First-principles data

Formula & Space group & System & Theory & Result \\
\hline
monoclinic Ga5Al3P8 & Pm & silicon replacing phosphorus (SiP) (site 1 of 8), 1 in 16 & DFT (PBEsol) & computed energy separation between the highest filled and lowest empty states 0.000 eV \\
rhombohedral chromium(III) chloride & - & 2D sheet, 2 layers & r²SCAN+rVV10 & harmonic average of the effective mass of holes over crystal directions 2.587 mₑ; largest local spin magnetic moment μ_spin 2.955 Bohr magnetons \\